Computed values

Crystal  Symmetry  System  Functional  Result
Co₂₅Ni₄  I-43m, cubic  V at infinite dilution  DFT-r2SCAN  V solution enthalpy -0.49 eV; V solution enthalpy at saturation 0.15 eV; change in supercell volume due to one V atom 1.9 Å³
Zr4TaAl3  I4/mcm  -  DFT-r2SCAN  atomic volume 19.9 Å³/atom
KGe₃As₃  Pnma, orthorhombic  -  r2SCAN+rVV10  formation enthalpy -0.25 eV per atom
Ca8In3  P-1  -  DFT-r2SCAN  atomic volume 33.3 Å³/atom
Sc₄Hf₃O₁₂  P-1, triclinic  interstitial F (Fᵢ)  r2SCAN, against HSE06's band edges  donor level below the CBM 4.55 eV; acceptor transition level relative to the valence band maximum 1.47 eV
NdAg₆Zn₆ (101)  Immm, orthorhombic  -  DFT-r2SCAN  surface energy γ 1.09 J/m^2
SrGa2  P6/mmm  (10-11) surface  DFT-r2SCAN  electron work function 3.36 eV
La₅Si₃ (11-22)  P6₃/mcm, hexagonal  -  r2SCAN+rVV10  surface energy γ 1.00 J/m^2
KInTe₂  I4/mcm, tetragonal  no spin  r2SCAN+rVV10  formation enthalpy -0.88 eV per atom
Y₂ZrO₅  P2₁/c, monoclinic  -  DFT-r2SCAN  formation enthalpy -3.80 eV per atom
Sc₃MoO₆ (21-31)  R-3, rhombohedral  another cut  DFT-r2SCAN  surface energy γ 1.45 J/m^2
Dy₂ThGa₄  Immm, orthorhombic  -  DFT-r2SCAN  density ρ 8.59 g/cm3; formation energy ΔEcp relative to the most competing phases -8 meV per atom; total DOS at the Fermi energy 0.57 per eV per atom
SrPbGeO4  P212121  -  DFT-HSE06  computed lowest direct bandgap 4.84 eV
P₂S₇  P2₁/c, monoclinic  -  r2SCAN+rVV10  magnetic moment 0.00 Bohr magnetons per atom
Mn₂Ni  I4/mmm, tetragonal  -  DFT-r2SCAN  formation enthalpy -0.19 eV per atom
Tl₄Nb₄O₁₃  R3m, rhombohedral  -  DFT-r2SCAN  density ρ 7.69 g/cm3; formation energy ΔEcp relative to the most competing phases 44 meV per atom; energy of cohesion 5.58 eV per atom; total DOS at the Fermi energy 0.03 per eV per atom
TaNb3  Pm-3n  -  DFT-r2SCAN  magnetic moment 0.00 Bohr magnetons per atom
Y₁₆Al₁₅SiO₄₈  P-1, triclinic  -  r2SCAN0  magnetic moment 0.00 Bohr magnetons per atom
V₄Ga₂N  I4₁/amd, tetragonal  -  r2SCAN+rVV10  max. atomic moment 0.86 μB; saturation magnetization 0.31 T; abs(P(EF)) 14 %; energy by which FM order is favored over the best competing order -18 meV per magnetic atom
ZrTi₃N₄  Cmmm, orthorhombic  -  DFT-r2SCAN  atomic volume 10.2 Å³/atom
Sb₂Se₂S  Pnma, orthorhombic  -  r2SCAN+D4  density ρ 5.24 g/cm3; formation energy ΔEcp relative to the most competing phases -1 meV per atom
Fe₇Co₂  P-3m1, trigonal  -  rev-vdW-DF2  magnetic moment 2.32 Bohr magnetons per atom
Na₃GeTe₃  P2₁/c, monoclinic  -  r2SCAN+rVV10  magnetic moment 0.00 Bohr magnetons per atom
silver metaborate  Cc, monoclinic  -  DFT-HSE06  computed lowest direct bandgap 2.83 eV